Crystal & Symmetry & System & Theory & Remark & Result \\
\hline
Hf$_{3}$SiC & Cmcm, orthorhombic & neutral carbon vacancy, simulation box of 30 atoms & DFT-HSE06 & - & density of states within about 0.4 eV of the Fermi energy 0.411 states/eV per atom \\
YScIn$_{2}$N$_{4}$ & P4mm, tetragonal & - & DFT-PBEsol & doubtful & harmonic mean of the directional hole effective masses 0.761 mₑ \\
CoO (cobalt(II) oxide) & P6$_{3}$mc, hexagonal & (11$\bar{2}$0) facet, slab thickness = 8.6 Å & DFT-PBEsol & not the ground state & net magnetic moment μ 0.8 μ_B/atom \\
Ba$_{2}$LaCo$_{2}$TaO$_{8}$ & P4/mmm, tetragonal & neutral oxygen vacancy (next to 1 Ta), simulation box of 28 atoms & DFT-PBEsol & - & density of states within about 0.4 eV of the Fermi energy 0.431 states/eV per atom; spin polarization near the Fermi level -75.05 %; net spin magnetization integrated over the cell 6.549 Bohr magnetons; maximum spin magnetic moment on a single atom 2.119 Bohr magnetons \\